Calculated properties

Crystal	Space group	Case	Theory	Remark	Result
hexagonal La₂O₃	-	Y_La–Y_La center, charge +1, spin 1/2, about Cs symmetry, nucleus: O with 2 Y at 2.28 Å, 1 O at 2.36 Å and 2 La at 2.50 to 2.74 Å, 2.36 Å from the atom with the most spin	HSE06	-	p-projected spin magnetization within the atom's PAW sphere 0.319 electrons
polar orthorhombic HfO₂	Pca2₁	N_O–N_O center, charge +1, spin 1/2, on the O site with 3 Hf at a mean 2.10 Å and the O site with 3 Hf at a mean 2.10 Å, about C1 symmetry, nucleus: Hf with 5 O at 2.03 to 2.19 Å and 2 N at 2.05 to 2.19 Å, 2.05 Å from the atom with the most spin	HSE06	the electron may be partly the host's own; the isotropic part lacks core polarization	isotropic hyperfine coupling constant of ¹⁷⁷Hf -13.9 MHz; ¹⁷⁷Hf anisotropic hyperfine parameter b (A∥ = a + 2b) 1.42 MHz
CSi	P6₃mc	carbon recoil atom, 4H polytype, on one of the polytype's inequivalent sites, bonded to 4 Si, 192-atom cell at 0 K, kicked about 3° off [0001], 68° from pointing at a bonded neighbour, on a line that passes 0.2 Å from the Si atom 3.1 Å ahead, one trajectory after a recoil of 97.2 eV	r²SCAN molecular dynamics	-	potential energy relative to the perfect crystal at 269.82 fs 40.69 eV; potential energy relative to the perfect crystal at 405.03 fs 32.99 eV
nitrogen vacancy with added chlorine near the interface between Si₂N₂O and (001) silicon	-	0.2 Å into the Si from interface 1	HISS	one site in one model; the defect moves or rebonds away from this site; not checked against measurements	dissociation energy for release of a free Cl atom, defect charge q = +1 in both initial and final states 2.07 eV; E_b vs. free Cl atom (E_F = E_V of Si, positive if bound) 2.50 eV; Cl binding energy with respect to the isolated atom, Fermi energy at the centre of the Si band gap (positive if binding is favourable) 2.07 eV
an O vacancy with added N near the interface of monoclinic HfO2(001) on amorphous SiO2	-	0.6 Å into the amorphous SiO2 from interface 1	TASK	one site in one model; shallow levels aren't counted; the defect moves or rebonds away from this site; includes a wider rearrangement of the stack; a more oxidized form may be more stable; its depth differs with its charge	lowest-energy charge state with the Fermi level at the valence-band maximum of monoclinic HfO₂ 3 e; stable charge state for a Fermi level at the conduction band bottom of monoclinic HfO₂ -1 e
reconstructed C54 TiSi₂(001) slab with 7.7 I per nm² adsorbed	-	removal of one surface atom as TiI4(g), 1.57 nm² cell	r²SCAN+rVV10	not checked against measurements; a rebuilt layer, which a real surface needn't reach; an upper bound	E_removal (easiest site found, any ligands from the surface) 1.37 eV
reaction Ti(cyclo[CCHCHCHCH])(CH3)2(Cp)* → Ti(CH3)2(Cp)* + cyclo[CCHCHCHCH]* on Si-terminated TiSi(210) (axes b < c < a)	-	-	harmonic transition-state theory on RPBE//rev-vdW-DF2	-	log10(k_rev/s⁻¹) at 300 °C, per site at unit coverages -1.5
Si₀.₅Ge₀.₅(100)-(2×1) slab whose dimer atoms each carry one Cl	-	surface Si atom (bonded to 2 Si and Ge, and to F of the adsorbate; 3.3 Å below the adsorbate-free surface's top heavy atom) beside reacted ClF3 (split into Cl (on Si) and 3 × F (on Si)), coverage 0.82 per nm²	PBEsol ΔSCF on r²SCAN+rVV10 geometries	one random arrangement of the alloy; other products may be lower	E_B(Si 2p3/2) (adsorbate-free surface E_vac = 0, calibrated to one experimental line) 106.25 eV; Si 2p3/2 binding energy shift relative to the substrate peak 0.89 eV
Sn-doped InSb (F-43m, 9.0×10²⁰ cm⁻³, 6.25% of In sites substituted)	-	periodic array of neutral dopants, at the undoped r2SCAN+rVV10 lattice, no spin-orbit coupling	HSE06 on r²SCAN geometries	not checked against measurements; the mass is rough, as the band is strongly mixed	band velocity renormalization v/v_undoped at the Fermi surface (corrected for Brillouin-zone folding) 1.01
Si–Si bond scission in SiH₃-SiH₃ (Si cluster model) by aqueous OH⁻	-	4 further explicit waters, etchant at 1 mol/L, associative path	PBE0-D3(BJ)/SMD//B3LYP-D4	this method missed its lab check	product-complex free energy at 25 °C, referenced to the free reactants -61.8 kJ/mol
Si on Ga's site with added H near the interface of Si3N4 on the polar faces of Al0.25Ga0.75N	-	3.2 Å into the Al0.25Ga0.75N from interface 1, the metal face, (0001), of Al0.25Ga0.75N against Si3N4	HSE06	one site in one model; the passivant doesn't stay bonded at the defect; its depth differs with its charge	M_tot (spin) for charge state +1 1 μ_B; highest Hirshfeld atomic spin density, on Ga, q = +1 0.38 μ_B
Rh	Fm-3m	randomly placed W atoms on Rh sites, 2.9 per 100 lattice sites	PBEsol	-	theoretical density 12.9 g/cc; relative volume difference from the pristine crystal with the same number of sites (uncertain by 0.5 percentage points or more) 0.4 %
OH* + * → H* + O* on Al-terminated Ni₂Al₃(101̄1), with * a surface site	-	-	rev-vdW-DF2	not checked against measurements	reaction energy for separately adsorbed reactants and products -0.77 eV
plasma-free ALD of W onto W(110) from (η5-C5H5)2WH2 and H₂O₂, dosed in that order	-	doses: 10 Pa for 2 s then 100 Pa for 10 s, with 5 s purges	a mean-field microkinetic model on optB88-vdW//rev-vdW-DF2 (worse than guessing on published processes)	this model missed its lab check; the precursor already loosens a ligand as it lands; the model has no sink for the precursor's carbon, so any that stays limits growth; saturation is unsure, as dense layers rebuild the surface; self-limited growth, with solid W17O47 favoured	net number of W atoms deposited per unit area per cycle at 300 °C 1.8 atoms/nm²
a-InGaZnO₄ cooled at a rate of 270 × 10¹² K/s	-	Ga atom (neighbours O at 1.83, 1.85, 1.86 and 1.89 Å; nearest metal In at 3.00 Å; 3.92 Å from the defect) at an O vacancy holding one H (charge 0; as H on metal; the missing O was bonded to 2 In, 1 Ga and 1 Zn; nearest metals Ga at 1.8 Å, Zn at 2.0 Å, In at 2.3 Å, In at 3.6 Å and In at 3.7 Å)	r²SCAN	not checked against measurements; a learned potential made the glass; this method's Ga and In couplings were 30 to 70% too small in two measured radicals; the isotropic part lacks core polarization; this form is never the stable one in HSE06	isotropic hyperfine coupling a_iso of gallium-69 71.9 MHz; ⁶⁹Ga principal HFCC (smallest in magnitude) 68.8 MHz; principal value of A(⁶⁹Ga) with the second-largest magnitude 69.7 MHz; gallium-69 principal hyperfine parameter A of largest magnitude 77.1 MHz
α-cristobalite SiO2(101) with 4.9 NH2 per nm²	-	band of the Si-N stretch of NH2 bonded to Si (mixed with the motion of the slab's own bonds; 7 modes per cell) at the reacting site before the step N-H* + HfCl4 → N-HfCl3* + HCl, 1.6 nm² cell	PBEsol	not checked against measurements; one of several forms of this termination	absolute IR intensity A per cell (E-field perpendicular to the surface) 300 km/mol
(0001) face of beta-Si₃N₄ carrying 6.0 NH₂ sites and 6.0 NH sites per nm²	-	band of the symmetric Si-C stretch of CH3 bonded to Si (mixed with the symmetric Si-N stretch of NH bonded to two Si; 2 modes per cell) at the reacting site after the step N-H* + SiMe3(NMe2) → N-SiMe2(NMe2)* + CH4, 1.5 nm² cell	rev-vdW-DF2	the product may have lower forms	⟨d⟩ of the stretching bonds 1.883 angstrom
solid Hf2(acac)2(OiPr)6	-	molecular crystal, space group P-1, 1 formula unit per primitive cell, hypothetical packing copied from the Zr analogue	r²SCAN-D4//rev-vdW-DF2	the same calculation in rev-vdW-DF2 missed its lab check on differences between like compounds; melting and decomposition are ignored; this method overstates metal-organics' vapor pressures, on average over tenfold	common logarithm of the equilibrium vapor pressure in Pa at 25 °C -2.3; common logarithm of the equilibrium vapor pressure in Pa at 100 °C 2.7; common logarithm of the equilibrium vapor pressure in Pa at 150 °C 5.0; common logarithm of the equilibrium vapor pressure in Pa at 200 °C 6.9; sublimation temperature at 1 Torr vapor pressure 362 K
gaseous Ru(acac)2(CO)2	-	name: bis(acetylacetonato)dicarbonylruthenium	G0W0@ωB97X-D3(BJ)//ωB97X-D3(BJ)	not checked against measurements	BE of occupied level 31 (levels counted from the highest, degeneracies grouped) 22.5 eV; BE of occupied level 32 (levels counted from the highest, degeneracies grouped) 23.8 eV; BE of occupied level 33 (levels counted from the highest, degeneracies grouped) 24.5 eV; BE of occupied level 34 (levels counted from the highest, degeneracies grouped) 31.3 eV; BE of occupied level 35 (levels counted from the highest, degeneracies grouped) 34.6 eV
Ta(NMe2)5 adsorbed on bare θ-TaN(0001), ending in Ta	-	coverage 1.12 per nm², reacted: split into TaC8H23N4 (on Ta), C2H6N (on Ta) and H (on Ta), 1 Ta-N and 1 C-H bonds opened	r²SCAN+rVV10	this method missed its lab check; the surface is metastable, as it has a lower form; other products may be lower	reaction energy for chemisorption from the gas, with reaction at the surface (negative = exothermic) -5.02 eV
CZr	Fm3̄m	vacancy-mediated Bi diffusion, on C's site, paired with a vacancy of C	PBEsol on r²SCAN geometries	not checked against measurements; activation energies built on it missed their lab check	migration energy for three-dimensional diffusion 3.56 eV; E_saddle,max (solute hops) − E_min (solute–vacancy pair) 2.70 eV
reaction Sn(CH₃)₂(OH)-OSn(OH)₂CH₃ + HCl (aqueous Sn–O cleavage, tin-oxo resist cluster model)	-	3 further explicit waters, etchant at 1 mol/L, its parts already together, a path on which the metal first binds the new group	r²SCAN-D4/SMD//B3LYP-D4	this method missed its lab check; no saddle was found, so a constrained structure stands in for it; includes the metal's uptake of water; the metal may hold too few waters; forms with a further bridge, which can be much lower, were left out	G_rel(TS2) at 25 °C (Sn–O bond rupture, isolated reactants = 0) -31.8 kJ/mol
Si diffusion along the Σ3 (112)[1-10] symmetric tilt grain boundary in bcc Mo	-	-	RPBE	the same calculation in r2SCAN missed its lab check	E_m of the substitutional Si–Mo vacancy pair along [11̄0] 1.33 eV; E_m of the substitutional Si–Mo vacancy pair along [111̄] 1.25 eV; E_m of the Si interstitial/interstitialcy along [11̄0] 1.24 eV; E_m of the Si interstitial/interstitialcy along [111̄] 1.32 eV
TS3 for Si–N cleavage in Si(NHSiH₃)₂(NH₂)-NHSiH₃ (Si3N4 cluster model) by H₂PO₄⁻ in water	-	3 further explicit waters, etchant at 1 mol/L, associative path; at this point: Si-N breaks	B3LYP-D4/C-PCM	-	r(Si–N_leaving) 2.532 angstrom; absolute value of the imaginary frequency 142 cm^-1